DFT results

WAl₃ [No. 25], Ta_W defect, 1 in every 8 substituted by LDA (remark: doubtful: it includes the strain energy of another functional's geometry) → ΔE_sub -0.33 eV
IrPd₇ [No. 225], Co_Ir defect, 1 in every 4 substituted by PBEsol (remark: doubtful) → ΔE_sub 0.05 eV